gaseous V(NEtMe)3 (name: tris(ethylmethylamido)vanadium) was studied in binary-encounter-Bethe (BEB) theory on Hartree-Fock orbitals with an ωB97M-V threshold (remark: not checked against measurements; its ionization threshold is unsure; Hartree-Fock's electronic state may differ from DFT's), where its maximum total electron ionization cross section σ_max equals 34.4 Å² and its electron energy at the peak of the ionisation cross section equals 77 eV.

Within binary-encounter-Bethe (BEB) theory on Hartree-Fock orbitals with an ωB97M-V threshold, gaseous BiH (name: bismuth monohydride) (remark: not checked against measurements) is found to have a maximum total electron ionization cross section σ_max of 6.29 Å² and an electron energy at the peak of the ionisation cross section of 44 eV.

Within binary-encounter-Bethe (BEB) theory on Hartree-Fock orbitals with an ωB97M-V threshold, gaseous ReH4 (name: rhenium tetrahydride) (remark: not checked against measurements; Hartree-Fock's electronic state may differ from DFT's) is found to have a maximum total electron ionization cross section σ_max of 7.42 Å² and an electron energy at the peak of the ionisation cross section of 66 eV.

Within binary-encounter-Bethe (BEB) theory on Hartree-Fock orbitals with an ωB97M-V threshold, gaseous Ti(NEt2) (name: (diethylamido)titanium) (remark: not checked against measurements; its ionization threshold is unsure; Hartree-Fock's electronic state may differ from DFT's; a ground state's spin is unsure) is found to have a maximum total electron ionization cross section σ_max of 17.6 Å² and an electron energy at the peak of the ionisation cross section of 70 eV.

gaseous Ru(EtCp)Et(CO)2 (name: dicarbonyl(ethyl)(ethylcyclopentadienyl)ruthenium) was studied in binary-encounter-Bethe (BEB) theory on Hartree-Fock orbitals with an ωB97M-V threshold (remark: not checked against measurements; Hartree-Fock's electronic state may differ from DFT's), where its maximum total electron ionization cross section σ_max equals 30.7 Å² and its electron energy at the peak of the ionisation cross section equals 80 eV.

Within binary-encounter-Bethe (BEB) theory on Hartree-Fock orbitals with an ωB97M-V threshold, gaseous GeH2Br2 (name: dibromogermane) (remark: not checked against measurements) is found to have a maximum total electron ionization cross section σ_max of 11.8 Å² and an electron energy at the peak of the ionisation cross section of 62 eV.

Within binary-encounter-Bethe (BEB) theory on Hartree-Fock orbitals with an ωB97M-V threshold, gaseous MoCpH (name: (cyclopentadienyl)hydridomolybdenum) (remark: not checked against measurements; Hartree-Fock's electronic state may differ from DFT's; a ground state's spin is unsure) is found to have a maximum total electron ionization cross section σ_max of 16.8 Å² and an electron energy at the peak of the ionisation cross section of 70 eV.

Within binary-encounter-Bethe (BEB) theory on Hartree-Fock orbitals with an ωB97M-V threshold, gaseous Ti(NMe2)(OH)2 (name: (dimethylamido)dihydroxotitanium) (remark: not checked against measurements; Hartree-Fock's electronic state may differ from DFT's) is found to have a maximum total electron ionization cross section σ_max of 14.9 Å² and an electron energy at the peak of the ionisation cross section of 82 eV.

gaseous n-C5H12 (name: pentane) was studied in binary-encounter-Bethe (BEB) theory on Hartree-Fock orbitals with an ωB97M-V threshold, where its maximum total electron ionization cross section σ_max equals 13.7 Å².

Within binary-encounter-Bethe (BEB) theory on Hartree-Fock orbitals with an ωB97M-V threshold, gaseous SiH3(NiPr2) (name: (diisopropylamino)silane (DIPAS)) (remark: not checked against measurements) is found to have a maximum total electron ionization cross section σ_max of 21.9 Å² and an electron energy at the peak of the ionisation cross section of 74 eV.

Within binary-encounter-Bethe (BEB) theory on Hartree-Fock orbitals with an ωB97M-V threshold, gaseous Si(iBu)Cl3 (name: trichloro(isobutyl)silane) (remark: not checked against measurements) is found to have a maximum total electron ionization cross section σ_max of 21.6 Å² and an electron energy at the peak of the ionisation cross section of 74 eV.

gaseous Mo(NtBu)Br2 (name: dibromo(tert-butylimido)molybdenum) was studied in binary-encounter-Bethe (BEB) theory on Hartree-Fock orbitals with an ωB97M-V threshold (remark: not checked against measurements; Hartree-Fock's electronic state may differ from DFT's), where its maximum total electron ionization cross section σ_max equals 23.6 Å² and its electron energy at the peak of the ionisation cross section equals 72 eV.

gaseous HfOCl2 (name: dichlorooxohafnium) was studied in binary-encounter-Bethe (BEB) theory on Hartree-Fock orbitals with an ωB97M-V threshold (remark: not checked against measurements; Hartree-Fock's electronic state may differ from DFT's), where its maximum total electron ionization cross section σ_max equals 11.1 Å² and its electron energy at the peak of the ionisation cross section equals 77 eV.

gaseous ZnH(OtBu) (name: (tert-butoxo)hydridozinc) was studied in binary-encounter-Bethe (BEB) theory on Hartree-Fock orbitals with an ωB97M-V threshold (remark: not checked against measurements), where its maximum total electron ionization cross section σ_max equals 15.1 Å² and its electron energy at the peak of the ionisation cross section equals 82 eV.

gaseous InH2(NMe2) (name: (dimethylamido)dihydridoindium) was studied in binary-encounter-Bethe (BEB) theory on Hartree-Fock orbitals with an ωB97M-V threshold (remark: not checked against measurements), where its maximum total electron ionization cross section σ_max equals 12.9 Å² and its electron energy at the peak of the ionisation cross section equals 74 eV.

gaseous SbHMe (name: hydrido(methyl)antimony) was studied in binary-encounter-Bethe (BEB) theory on Hartree-Fock orbitals with an ωB97M-V threshold (remark: not checked against measurements), where its maximum total electron ionization cross section σ_max equals 8.47 Å² and its electron energy at the peak of the ionisation cross section equals 57 eV.

Within binary-encounter-Bethe (BEB) theory on Hartree-Fock orbitals with an ωB97M-V threshold, gaseous SnCl3(dmae) (name: trichloro(2-dimethylaminoethoxo)tin) (remark: not checked against measurements) is found to have a maximum total electron ionization cross section σ_max of 25.0 Å² and an electron energy at the peak of the ionisation cross section of 76 eV.

Within binary-encounter-Bethe (BEB) theory on Hartree-Fock orbitals with an ωB97M-V threshold, gaseous IF7 (name: iodine heptafluoride) (remark: not checked against measurements) is found to have a maximum total electron ionization cross section σ_max of 9.35 Å² and an electron energy at the peak of the ionisation cross section of 128 eV.

gaseous SiF3(acac) (name: (acetylacetonato)trifluorosilane) was studied in binary-encounter-Bethe (BEB) theory on Hartree-Fock orbitals with an ωB97M-V threshold (remark: not checked against measurements), where its maximum total electron ionization cross section σ_max equals 17.0 Å² and its electron energy at the peak of the ionisation cross section equals 98 eV.

Within binary-encounter-Bethe (BEB) theory on Hartree-Fock orbitals with an ωB97M-V threshold, gaseous Sc(vinyl)Cl2 (name: dichloro(vinyl)scandium) (remark: not checked against measurements; Hartree-Fock's electronic state may differ from DFT's) is found to have a maximum total electron ionization cross section σ_max of 14.1 Å² and an electron energy at the peak of the ionisation cross section of 71 eV.

Within binary-encounter-Bethe (BEB) theory on Hartree-Fock orbitals with an ωB97M-V threshold, gaseous Mg(NH2)2 (name: diamidomagnesium) (remark: not checked against measurements) is found to have a maximum total electron ionization cross section σ_max of 8.54 Å² and an electron energy at the peak of the ionisation cross section of 68 eV.

Within binary-encounter-Bethe (BEB) theory on Hartree-Fock orbitals with an ωB97M-V threshold, gaseous WFCl2 (name: dichlorofluorotungsten) (remark: not checked against measurements; Hartree-Fock's electronic state may differ from DFT's) is found to have a maximum total electron ionization cross section σ_max of 11.2 Å² and an electron energy at the peak of the ionisation cross section of 78 eV.

Within binary-encounter-Bethe (BEB) theory on Hartree-Fock orbitals with an ωB97M-V threshold, gaseous IrO2Br2 (name: dibromodioxoiridium) (remark: not checked against measurements; its ionization threshold is unsure; Hartree-Fock's electronic state may differ from DFT's) is found to have a maximum total electron ionization cross section σ_max of 13.7 Å² and an electron energy at the peak of the ionisation cross section of 78 eV.

Within binary-encounter-Bethe (BEB) theory on Hartree-Fock orbitals with an ωB97M-V threshold, gaseous SnClBr3 (name: tribromochlorotin) (remark: not checked against measurements) is found to have a maximum total electron ionization cross section σ_max of 17.2 Å² and an electron energy at the peak of the ionisation cross section of 64 eV.